r²SCAN+rVV10 run on Ba2BrCl3 (P-4m2) finished: avg. Bader charge (Ba) = 1.62 e, avg. Bader charge (Br) = -0.77 e, avg. Bader charge (Cl) = -0.82 e
DFT-r2SCAN run on intermetallic V3FePt12 (P4/mmm) finished: avg. Bader charge (V) = 1.41 e, avg. Bader charge (Fe) = 1.04 e, avg. Bader charge (Pt) = -0.44 e
r²SCAN+rVV10 run on NaCl-type cerium monotelluride finished: avg. Bader charge (Ce) = 1.47 e, avg. Bader charge (Te) = -1.47 e
DFT-r2SCAN run on MgPtTaO6 (P42nm) finished: avg. Bader charge (Mg) = 1.77 e, avg. Bader charge (Pt) = 1.90 e, avg. Bader charge (Ta) = 3.03 e, avg. Bader charge (O) = -1.12 e
r²SCAN+rVV10 run on BaKPS4 (Pnma) finished: avg. Bader charge (K) = 0.86 e, avg. Bader charge (Ba) = 1.51 e, avg. Bader charge (P) = 1.60 e, avg. Bader charge (S) = -0.99 e
r²SCAN+rVV10 run on francium calcium phosphide FrCaP (P4/nmm) finished: avg. Bader charge (Fr) = 0.67 e, avg. Bader charge (Ca) = 1.39 e, avg. Bader charge (P) = -2.05 e
DFT-r2SCAN run on RhPt2Ge3 (R-3c) finished: avg. Bader charge (Rh) = -0.39 e, avg. Bader charge (Pt) = -0.68 e, avg. Bader charge (Ge) = 0.58 e
DFT-r2SCAN run on intermetallic MnFe (C2/m) finished: avg. Bader charge (Mn) = 0.18 e, avg. Bader charge (Fe) = -0.18 e
DFT-r2SCAN run on HfTi2Ni2Pd2As4 (Pm) finished: avg. Bader charge (Hf) = 1.66 e, avg. Bader charge (Ti) = 1.46 e, avg. Bader charge (Ni) = -0.13 e, avg. Bader charge (Pd) = -0.47 e, avg. Bader charge (As) = -0.85 e
DFT-r2SCAN run on potassium magnesium oxide K2Mg2O3 (P2_1/c) finished: avg. Bader charge (K) = 0.78 e, avg. Bader charge (Mg) = 1.72 e, avg. Bader charge (O) = -1.67 e
DFT-r2SCAN run on TiPtZn (P63/mmc) finished: avg. Bader charge (Ti) = 1.35 e, avg. Bader charge (Pt) = -1.52 e, avg. Bader charge (Zn) = 0.17 e
DFT-r2SCAN run on intermetallic Ca2CuAu (P2_1/m) finished: avg. Bader charge (Ca) = 1.35 e, avg. Bader charge (Cu) = -1.01 e, avg. Bader charge (Au) = -1.70 e
DFT-r2SCAN run on Sc6BiSe3S2 (C2/m) finished: avg. Bader charge (Bi) = -1.51 e, avg. Bader charge (Sc) = 1.58 e, avg. Bader charge (Se) = -1.48 e, avg. Bader charge (S) = -1.76 e
DFT-r2SCAN run on samarium(III) oxide (C2/m) finished: avg. Bader charge (Sm) = 2.15 e, avg. Bader charge (O) = -1.43 e
DFT-r2SCAN run on iridium zinc silicide Ir3Zn2Si (Cmmm) finished: avg. Bader charge (Ir) = -0.91 e, avg. Bader charge (Zn) = 0.64 e, avg. Bader charge (Si) = 1.43 e
DFT-r2SCAN run on KTlAs2O7 (P1) finished: avg. Bader charge (K) = 0.90 e, avg. Bader charge (Tl) = 1.80 e, avg. Bader charge (As) = 2.80 e, avg. Bader charge (O) = -1.18 e
r²SCAN+U run on NiSn3(PO4)4 (Pm) finished: avg. Bader charge (Ni) = 1.47 e, avg. Bader charge (Sn) = 2.33 e, avg. Bader charge (P) = 3.86 e, avg. Bader charge (O) = -1.49 e
DFT-r2SCAN run on perovskite barium hafnium sulfide finished: avg. Bader charge (Ba) = 1.50 e, avg. Bader charge (Hf) = 2.26 e, avg. Bader charge (S) = -1.25 e
DFT-r2SCAN run on zirconium nickel arsenide ZrNiAs (P-6m2) finished: avg. Bader charge (Zr) = 1.68 e, avg. Bader charge (Ni) = -0.64 e, avg. Bader charge (As) = -1.05 e
DFT-r2SCAN run on intermetallic TiV4W3 (P4/mmm) finished: avg. Bader charge (Ti) = 1.06 e, avg. Bader charge (V) = 0.56 e, avg. Bader charge (W) = -1.10 e
DFT-r2SCAN run on cesium potassium ruthenium fluoride Cs2KRuF6 (Fm-3m) finished: avg. Bader charge (Cs) = 0.92 e, avg. Bader charge (K) = 0.89 e, avg. Bader charge (Ru) = 1.78 e, avg. Bader charge (F) = -0.75 e
DFT-r2SCAN run on lanthanum cobalt copper arsenide La2CoCu3As4 (P-4m2) finished: avg. Bader charge (La) = 1.58 e, avg. Bader charge (Co) = 0.01 e, avg. Bader charge (Cu) = 0.02 e, avg. Bader charge (As) = -0.81 e
DFT-r2SCAN run on ScCoRhGa (F-43m) finished: avg. Bader charge (Sc) = 1.52 e, avg. Bader charge (Co) = -0.43 e, avg. Bader charge (Rh) = -1.20 e, avg. Bader charge (Ga) = 0.11 e
DFT-r2SCAN run on intermetallic Ca2LaAu2 (Pmmn) finished: avg. Bader charge (Ca) = 1.31 e, avg. Bader charge (La) = 1.37 e, avg. Bader charge (Au) = -1.99 e